Simulation summary

Task: estimate the r²SCAN+rVV10 result for F-substituted α-Al$_{2}$O$_{3}$(1$\bar{1}$02) (initially bare, 4.1 O replaced per nm², 2 F per replaced O) (A = 1.22 nm² per surface cell) (remark: a rebuilt layer, which a real surface needn't reach).
Answer: ΔE$_{vac}$ vs. the unmodified surface (referenced to the potential deep in the slab) 1.56 eV

Task: estimate the HSE06//r²SCAN+rVV10 result for initially bare GaN(10-10), after replacing 2 N by 3 O at 1.0 places per nm² (A = 0.99 nm² per surface cell).
Answer: ΔE$_{vac}$ vs. the unmodified surface (referenced to the potential deep in the slab) 0.53 eV

Task: estimate the rev-vdW-DF2//r²SCAN+rVV10 result for initially bare AlN(10-10), after adsorbing 6.5 F per nm² (0.93 nm² cell) (remark: a rebuilt layer, which a real surface needn't reach).
Answer: ΔE$_{vac}$ vs. the unmodified surface (referenced to the potential deep in the slab) 1.60 eV

Task: estimate the RPBE//r²SCAN+rVV10 result for the (0001) face of hexagonal La$_{2}$O$_{3}$, initially bare, after each of 0.8 O per nm² is replaced by 2 F (A = 1.20 nm² per surface cell).
Answer: ΔE$_{vac}$ vs. the unmodified surface (referenced to the potential deep in the slab) 0.04 eV